DFT results

We ran HSE06+D3 on O1-NiO2 (+3.38% shear strain between [11-20] and [1-100]) and found that its mean nearest-neighbour distance is 1.837 Å, its shortest Ni–neighbor distance in the first coordination shell is 1.837 Å and its distance from Ni to its farthest first-shell neighbor is 1.857 Å.
When Pt3Te2 (space group R32) (+1.5% biaxial strain in the (11-20) plane, other dimensions held) is calculated with DFT (r2SCAN), the mean nearest-neighbour distance is 2.676 Å, the shortest Te–neighbor distance in the first coordination shell is 2.676 Å and the distance from Te to its farthest first-shell neighbor is 2.734 Å.